First-principles data

Calculations on RbTl2Bi in Fm-3m with PBE yield a DOS within ~0.2 eV of E_F of 0.183 states/eV per atom and a Fermi-surface average of v_F of 5.672 10⁵ m/s.